Computed values

AlGaO3(11-20) surface (space group R3c), thickness t = 9.8 Å
functional: HSE06
ionisation energy: 8.2 eV

Cd2HgS2Te(11-20) surface (space group P3m1), thickness t = 8.6 Å
functional: r²SCAN
ionisation energy: 5.7 eV

ordered In0.4Ga0.4Al0.2As(11-20) surface (space group R3m), thickness t = 6.2 Å
functional: AM05
ionisation energy: 4.9 eV

rucklidgeite (PbBi2Te4), two-dimensional crystal, 1L
functional: r²SCAN+rVV10
ionisation energy: 5.6 eV

NaYF4(11-20) surface (space group R-3m), thickness t = 7.9 Å
functional: PBEsol
ionisation energy: 7.7 eV

PbSnTe3(11-20) surface (space group R3m), thickness t = 8.7 Å
functional: PBE
ionisation energy: 4.3 eV

Rh2S3, (0001)-oriented film, ca. 8 Å thick, outermost rhodium exchanged for indium
functional: rSCAN
ionisation energy: 5.7 eV

Bi3SbS6, neutral V_S center (site 3 of 6) in a sheet, supercell of 30 atoms
functional: AM05
ionisation energy: 5.1 eV

Ga2AlSb3(100) surface (space group Imm2), thickness t = 4.4 Å
functional: LDA
ionisation energy: 5.0 eV

2H-WSSe, two-dimensional crystal, 1L
functional: PBE
remark: doubtful
ionisation energy: 5.1 eV

claudetite (As2O3) (space group P21/c), two-dimensional crystal, layer count 2
functional: PBE+D3(BJ)
ionisation energy: 6.0 eV

A-type Y2O3(0001) surface (space group P-3m1), thickness t = 5.8 Å
functional: HSEsol
ionisation energy: 7.5 eV